Simulation summary

- tetragonal Mg$_{2}$N$_{4}$SiSn(100) surface (space group I-4), 11.8 Å film: PW91 (remark: doubtful: it includes the strain energy of another functional's geometry) surface energy 2.80 J/m2
- rhombohedral GeSb$_{2}$Se$_{2}$Te$_{2}$(10-11) surface (space group R-3m), 11.0 Å film: LDA (remark: doubtful: it includes the strain energy of another functional's geometry) surface energy 0.41 J/m2
- rock-salt NZr(001) surface, 9.1 Å film: r2SCAN surface energy 1.62 J/m2
- monoclinic MnSb$_{4}$(110) surface (space group C2/m), 3.9 Å film: PBE surface energy 0.54 J/m2
- fcc Ag(001) surface, 6.2 Å film: LDA (remark: doubtful: it includes the strain energy of another functional's geometry) surface energy 1.27 J/m2; vs measured: Ag (Fm-3m): mean surface energy 1.1 J/m² (at the melting point)
- L12 MnPt$_{3}$(111) surface, 8.9 Å film: r2SCAN+rVV10 (remark: doubtful: it includes the strain energy of another functional's geometry) surface energy 2.15 J/m2
- NbAs2 (space group C2/m), (100) surface, 8.2 Å film: LDA (remark: doubtful: it includes the strain energy of another functional's geometry) surface energy 1.68 J/m2
- L10 AuPd(110) surface, 10.0 Å film: CHGNet 0.3.0 (machine-learned potential) surface energy 0.77 J/m2
- tetragonal AuCuSn(001) surface (space group I4/mmm), 6.4 Å film: PBE surface energy 0.56 J/m2
- rhombohedral BiNaTe$_{2}$(11-20) surface (space group R-3m), 9.0 Å film: SevenNet-l3i5 (machine-learned potential) surface energy 0.23 J/m2
- tetragonal GeLaSi(100) surface (space group I-4m2), 4.3 Å film: PBE surface energy 0.90 J/m2
- Sc3CoC4 (space group Immm), (100) surface, 6.8 Å film: LDA (remark: doubtful: it includes the strain energy of another functional's geometry) surface energy 2.50 J/m2
- orthorhombic Pb$_{2}$SSe(100) surface (space group Pmmn), 4.3 Å film: PET-OMat-S (machine-learned potential) surface energy 0.18 J/m2
- pyrolusite (MnO$_{2}$), (100) facet, 6.7 Å film: SevenNet-0 (machine-learned potential) (remark: not the ground state) surface energy 0.97 J/m2
- trigonal GaIn$_{2}$P$_{2}$Sb(11-20) surface (space group P3m1), 4.3 Å film: PET-MAD-S 1.6 (machine-learned potential) surface energy 0.42 J/m2
- orthorhombic AsCoPd(100) surface (space group Pnma), 13.0 Å film: PBE surface energy 1.37 J/m2